DFT results

a free-standing (111) film of 3 cation layers cut from monoclinic (P21/c) Hf0.5Zr0.5O2 (Hf and Zr in alternate planes, with 4 × (O replaced by 2 F) on each face per 49 Å² cell) was studied in r2SCAN on r2SCAN+rVV10 geometries (remark: not checked against measurements), where its surface energy γ (mean of both faces, relative to the crystal and free HF and H2O at 0 K) equals -0.94 J m⁻², its E_form referenced to monoclinic P21/c bulk and free molecular HF and H2O at 0 K equals -477.4 meV per cation, its ΔE_rxn per O exchanged for 2 F (clean-slab reference, HF consumed, H2O formed, negative if favored) equals -1.781 eV and its magnitude of the vacuum-level offset between the two faces equals 0.02 eV. a slab model of the orthorhombic Pca21 HfO2 (111) surface (free-standing, 5 cation layers) (Ps along c, 1 × (OH⁻ on the + face, H⁺ on the − face) adsorbed per cell of area 45 Å²) was studied in one-shot HSE06 on r2SCAN+rVV10 orbitals and geometries (remark: not checked against measurements), where its surface energy γ (mean of both faces, relative to the crystal and free H2O at 0 K) equals 0.97 J m⁻², its relative energy ΔE taking the bulk m-phase (P21/c) and isolated H2O at 0 K as zero equals 344.5 meV per cation, its parent-crystal ΔE vs. bulk monoclinic (P21/c) equals 71.9 meV per cation and its ΔE_rxn per pair of charges added to the faces (clean-slab reference, H2O consumed, exothermic if negative) equals -2.154 eV. a t-ZrO2 (112) slab in vacuum (P42/nmc, 8 cation layers) (indexed with a = 3.6 Å, b = 3.6 Å, c = 5.2 Å, coverage of 2 H2O per 37 Å² on each surface) was studied in r2SCAN+rVV10 (remark: this method missed its lab check; it may have no barrier to the lower form; only metastable), where its surface energy γ (mean of both faces, relative to the crystal and free H2O at 0 K) equals 0.23 J m⁻² and its average adsorption energy E_ads per H2O molecule, referenced to the clean slab (negative if favourable) equals -1.980 eV. Within one-shot HSE06 on r2SCAN+rVV10 orbitals and geometries, an unsupported ultrathin film of rutile-phase TiO2 (P42/mnm) consisting of 6 cation planes parallel to (100) (εxx = εyy = +2%, clean slab) (remark: not checked against measurements) is found to have a surface energy γ (mean of both faces, relative to the equally strained crystal) of 0.69 J m⁻².